Simulation summary

Within HSE06+D3, Al<sub>2</sub>MgS<sub>2</sub>Te<sub>2</sub> in R-3m, No. 166 is found to have a calculated direct band gap of 3.64 eV, a calculated band gap with SOC of 2.70 eV, a calculated density of 3.82 g/cm³ and an E<sub>hull</sub> (compound itself excluded from the hull) of 24 meV/atom. Within r2SCAN, O<sub>8</sub>Ru<sub>3</sub>Zr in Immm, No. 71 is found to have a calculated density of 6.47 g/cm³, an E<sub>hull</sub> (compound itself excluded from the hull) of 86 meV/atom, an E<sub>coh</sub> of 5.69 eV per atom and a density of states at the Fermi energy of 0.23 per eV per atom.